Crystal	System	Method	Remark	¹⁷⁷Hf isotropic hyperfine parameter a_iso [MHz]	¹⁷⁷Hf dipolar HFC A_dip (A∥ = A_iso + 2A_dip) [MHz]
monoclinic hafnium oxide	O-site S paired with Hf-site Y (S_O–Y_Hf), charge 0, spin 1/2, on the O site with 3 Hf at a mean 2.08 Å, about C1 symmetry, nucleus: Hf with 6 O at 2.07 to 2.19 Å and 1 S at 2.46 Å, 2.46 Å from the atom with the most spin	r2SCAN on HSE06 geometries	this charge is never the stable one; the isotropic part lacks core polarization	-16.4	-0.82